| Crystal | Theory | Segregation energy from the bulk [eV] | Shift of the electron barrier [eV] | Volume added by the dopant [Å³] |
|---|---|---|---|---|
| Ga_Si defect coordinated to 1 Ge and 3 Si at site 1 in plane 2 of Si0.5Ge0.5/a-Ti0.33(Si,Ge)0.67 junction sample 4 | r2SCAN (VASP, relaxed) | -0.73 | 0.259 | 1.94 |